formula; space group; theory; remark; result
CuNi7CoCa3; Cm; DFT-r2SCAN; -; volume per atom 14.5 A^3/atom
KAuO2; Immm; r2SCAN+rVV10; -; decomposition energy (negative if stable) 35 meV atom⁻¹
LiAsSe; P2_1/m; DFT-r2SCAN; -; volume per atom 23.1 A^3/atom
Ni2LiTeO6; Pc; DFT-r2SCAN; the magnetic order is undecided; magnetic moment 0.00 μB/atom
AcRbS2; P6_3/mmc; HSE06 with spin-orbit coupling; -; "ΔEg (smallest vertical gap minus band gap, HSE06 with SOC) 0.03 eV; SOC-induced band gap narrowing (HSE06) 0.02 eV"
Co2Ta3B3; Cmcm; DFT-PBE; -; magnetic moment 0.00 μB/atom
double perovskite AlNaK2H6; -; G0W0 from r2SCAN; -; offset of the lowest direct bandgap above the fundamental bandgap in one-shot GW before excitonic corrections 0.43 eV
CuPaAs2; P4/nmm; DFT-r2SCAN; -; heat of formation -0.70 eV/atom